Within r²SCAN, the (110) surface of Heusler Co2MnSb (top layer Co2MnSb, then Co2MnSb) is found to have an outer atoms move out from slab middle (Co) of -0.08 Å, an outer atoms move out from slab middle (Mn) of -0.05 Å and an outer atoms move out from slab middle (Sb) of 0.13 Å.
The (100) surface of tetragonal VGa (P4/mmm) (top layer a half layer of V, then Ga) was studied in r²SCAN, where its outer atoms move out from slab middle (V) equals -0.39 Å.
Within r²SCAN, the (010) surface of orthorhombic VSn2 (Fddd) (top layer Sn, then V2Sn2) is found to have an outer atoms move out from slab middle (Sn) of -0.16 Å.
The (010) surface of monoclinic Ba2YCu5S6 (C2/m) (top layer Ba2YCu5S6, then Ba2YCu5S6) was studied in r²SCAN, where its outer atoms move out from slab middle (Ba) equals 0.02 Å and its outer atoms move out from slab middle (Y) equals -0.34 Å.
Within r²SCAN, the (001) surface of tetragonal CaZn2Si2 (I4/mmm) (top layer a half layer of Ca, then Si) is found to have an outer atoms move out from slab middle (Ca) of -0.12 Å.
The (001) surface of LaP5 (P21/m) (ending in La over P) was studied in r²SCAN, where its outer atoms move out from slab middle (La) equals -1.24 Å.
Within r²SCAN, the (01-15) surface of rhombohedral AuInO2 (R-3m) (top layer a half layer of Au, then O) is found to have an outer atoms move out from slab middle (Au) of -0.93 Å.
Within r2SCAN+U, the (11-1) surface of monoclinic Fe2O(SO4)2 (C2/m) (top layer O (out of OS), then O, S (out of OS) and O) is found to have an outer atoms move out from slab middle (O) of 0.01 Å.
The (101) surface of tetragonal TmPt2Si2 (I4/mmm) (top layer a half layer of Tm, then Pt) was studied in r²SCAN, where its outer atoms move out from slab middle (Tm) equals -0.34 Å.
Within r2SCAN+rVV10, the (10-1) surface of monoclinic MnSn5Se6 (C2/m) (top layer Se, then MnSn5Se4) is found to have an outer atoms move out from slab middle (Se) of -0.10 Å.
The (100) surface of Sr3Ga4O9 (P-1) (ending in O over Sr) was studied in r²SCAN, where its outer atoms move out from slab middle (O) equals -0.10 Å.
Within r²SCAN, the (100) surface of CaF2-type PtGa2 (top layer a half layer of Ga, then Pt) is found to have an outer atoms move out from slab middle (Ga) of -0.36 Å.
Within r²SCAN, the (100) surface of orthorhombic ScB2C2 (Pbam) (top layer C, then C, ScB and B) is found to have an outer atoms move out from slab middle (C) of -1.25 Å.
The (001) surface of triclinic Y4Hf3O12 (P-1) (top layer 2 O, then Hf) was studied in r²SCAN, where its outer atoms move out from slab middle (O) equals -0.03 Å.
The (010) surface of BeSnAsP (Cc) (ending in P over Be) was studied in r²SCAN, where its outer atoms move out from slab middle (P) equals 0.03 Å.
The (010) surface of monoclinic Ag2In2SiS6 (Cc) (top layer S (out of SiS4), then SiS3 (out of SiS4) and Ag) was studied in r²SCAN, where its outer atoms move out from slab middle (S) equals 0.04 Å.